Computed values

Crystal  Method  Remark  Reaction energy (each species adsorbed separately) [eV]
CH3CH* + O* → CH3C* + OH* step on the (110) surface of Mo  rev-vdW-DF2  not checked against measurements  0.37